First-principles data

Calculations on a Ca dopant on a Ga site neighboring a N monovacancy in GaN (charge +1, spin 1/2, about Cs symmetry, nucleus: N with 4 Ga at 1.90 to 1.97 Å, 1.9 Å from the atom with the most spin, mean of 2 alike) with PBEsol on HSE06 geometries yield a ¹⁴N isotropic hyperfine coupling constant of 6.91 MHz, a ¹⁴N anisotropic hyperfine constant b (A∥ = a + 2b) of 1.57 MHz, a quadrupolar coupling constant C$_Q$ for nitrogen-14 of 0.70 MHz and a Voronoi spin population of the atom of 0.032 electrons.
Calculations on a Be dopant on an Al site neighboring a Be dopant on an Al site in AlN (charge -1, spin 1/2, about Cs symmetry, nucleus: N with 4 Al at 1.88 to 1.91 Å, 2.89 Å from the atom with the most spin, mean of 2 alike) with DFT-HSE06 yield a ¹⁴N isotropic hyperfine coupling constant of 3.44 MHz, a ¹⁴N anisotropic hyperfine constant b (A∥ = a + 2b) of 1.84 MHz, a quadrupolar coupling constant C$_Q$ for nitrogen-14 of 0.11 MHz, an electric field gradient asymmetry parameter of 0.41, a Voronoi spin population of the atom of 0.031 electrons and a s contribution to the site's PAW-sphere spin magnetisation of 0.002 electrons.